Simulation summary

Formula & Symmetry & Functional & Remark & Result \\
\hline
ReIr5 & Cmmm & PET-OMAD-S (machine-learned potential) & - & lowest zone-centre optic mode frequency (negative when imaginary) 102.5 cm^-1 \\
CsKS & R$\bar{3}$m, rhombohedral & PBEsol & - & electron effective mass m* 0.35 m₀ \\
InGa$_2$AuAs$_4$ & Pmm2, orthorhombic & MACE-MPA-0 (machine-learned potential) & without LO-TO splitting & highest Γ-point phonon frequency 232 cm^-1 \\
Zr$_3$Pd$_4$As$_4$ & I$\bar{4}$2m, tetragonal & PBEsol & - & elastic constant C$_{13}$ 102.5 GPa; elastic constant C$_{33}$ 157.1 GPa; elastic constant C$_{44}$ 49.22 GPa; ν$_H$ 0.355; isotropic aggregate V$_P$ 4.742 km/s; v$_t$ (polycrystal) 2.249 km/s \\